According to PBEsol+SOC, Mn2CoAl in F-43m has a net magnetization of 1.77 μB per atom. Experiment gives it a saturation moment per atom of 0.5 μB (inverse Heusler).
At the rVV10 level, TaVTi2Se8 in P-1 (at the lattice parameters of TaVSn2Se8) shows a net magnetization of 0.18 μB per atom.